First-principles data

We ran vdW-DF-C09 on Al2TeSe in R3m, No. 160 and found that its lowest zone-center optical phonon frequency (negative if imaginary) is 49.18 cm-1.